With r2SCAN, we obtain for orthorhombic LaAlGeSe4 in Ama2, no. 40 a smallest direct gap of the r2SCAN band structure underlying the model of 1.90 eV.
With r2SCAN, we obtain for trigonal Cu3InCl6 in P31m, no. 157 a smallest direct gap of the r2SCAN band structure underlying the model of 0.78 eV.
With r2SCAN, we obtain for triclinic CdMo3S4 in P1, no. 1 a smallest direct gap of the r2SCAN band structure underlying the model of 1.23 eV.
Calculations on orthorhombic RbBaInAs2 in Ima2, no. 46 with r2SCAN yield a smallest direct gap of the r2SCAN band structure underlying the model of 1.58 eV.